DFT results

| crystal | space group | method | result |
|---|---|---|---|
| IrRhFe | P3m1 | r2SCAN meta-GGA | minimum iron–rhodium bond distance d_min 2.59 Å; minimum iron–iridium bond distance d_min 2.60 Å |
| In2BaCs2Br6 | C2/m | r²SCAN+rVV10 | minimum indium–bromine bond distance d_min 2.86 Å; minimum barium–bromine bond distance d_min 3.17 Å; minimum cesium–bromine bond distance d_min 3.57 Å |
| CuBiTeO6 | P2/c | r2SCAN meta-GGA | minimum copper–oxygen bond distance d_min 1.86 Å; minimum tellurium–oxygen bond distance d_min 1.89 Å; minimum bismuth–oxygen bond distance d_min 2.06 Å |
| SnInBa2O6 | Fm-3m | r2SCAN meta-GGA | minimum tin–oxygen bond distance d_min 2.05 Å; minimum indium–oxygen bond distance d_min 2.14 Å; minimum barium–oxygen bond distance d_min 2.97 Å |
| Al8Fe3 | C2/c | r2SCAN meta-GGA | minimum iron–aluminum bond distance d_min 2.34 Å |
| Al3Ga4InBa2 | P-4m2 | r2SCAN meta-GGA | minimum gallium–aluminum bond distance d_min 2.62 Å; minimum indium–gallium bond distance d_min 2.78 Å; minimum barium–gallium bond distance d_min 3.51 Å |
| MnAu3Zn4 | C2/m | r2SCAN meta-GGA | minimum manganese–zinc bond distance d_min 2.68 Å; minimum gold–zinc bond distance d_min 2.69 Å |
| Ca2RhGe | Amm2 | r2SCAN meta-GGA | minimum rhodium–germanium bond distance d_min 2.40 Å; minimum calcium–germanium bond distance d_min 3.04 Å; minimum calcium–rhodium bond distance d_min 3.05 Å |
| La5ON4 | Immm | r2SCAN meta-GGA | minimum lanthanum–nitrogen bond distance d_min 2.54 Å; minimum lanthanum–oxygen bond distance d_min 2.63 Å |
| Ga4Zn4Sc3 | Immm | r2SCAN meta-GGA | minimum zinc–gallium bond distance d_min 2.42 Å; minimum scandium–gallium bond distance d_min 2.93 Å; minimum scandium–zinc bond distance d_min 2.95 Å |
| Ba6S5F | C2/m | r²SCAN+rVV10 | minimum barium–fluorine bond distance d_min 3.10 Å; minimum barium–sulfur bond distance d_min 3.13 Å |
| Ca2Pd3Bi2 | C2/m | r2SCAN meta-GGA | minimum palladium–bismuth bond distance d_min 2.79 Å; dNN(Pd–Pd) 2.81 Å; minimum calcium–palladium bond distance d_min 3.08 Å |
| Cu2Ag2F5 | Cm | r2SCAN meta-GGA | minimum copper–fluorine bond distance d_min 1.85 Å; minimum silver–fluorine bond distance d_min 2.31 Å |
| RhNi2 | P21/m | r2SCAN meta-GGA | dNN(Ni–Ni) 2.49 Å; minimum nickel–rhodium bond distance d_min 2.52 Å |
| AmKFr2Cl6 | Fm-3m | r²SCAN+rVV10 | minimum americium–chlorine bond distance d_min 2.69 Å; minimum potassium–chlorine bond distance d_min 2.93 Å; minimum francium–chlorine bond distance d_min 3.98 Å |
| Fe2MnGa | I4/mmm | r2SCAN meta-GGA | dNN(Fe–Fe) 2.57 Å; minimum manganese–gallium bond distance d_min 2.57 Å |